## monocalcium aluminate-II, magnesium dopant on an aluminum site, site 4e at 0.3 0.1 0.89, in the growth that favours it most
r2SCAN with HSE06 band edges results
formation energy (charge +1, Fermi level at VBM): 1.64 eV
formation energy (charge 0, Fermi level at VBM): 2.56 eV
formation energy (charge -1, Fermi level at VBM): 4.14 eV

## NiLa2O4(001) surface (#64), a half layer of O termination above O, from the bulk band edges
HSE06 results
ionization potential: 5.6 eV

## GaPt5Ti(100) surface (#123), TiPt2 termination above Pt3Ga and, on the other side, Pt3Ga termination above TiPt2
r2SCAN results
average surface formation energy: 2.22 J/m^2
average isotropic surface stress (positive = tensile): 1.9 N/m

## Ag2TeS3 (Cmc21), (100) surface, ending in S over Ag, from the bulk band edges
r2SCAN+rVV10 results
ionization potential: 5.7 eV